First-principles data

According to HISS, Ag2CS3 in P2_1/m has a calculated bandgap energy of 1.04 eV.

According to PBE0, GeSiO4 in I4_1md (-2% uniaxial strain parallel to [110]) has a calculated bandgap energy of 6.11 eV.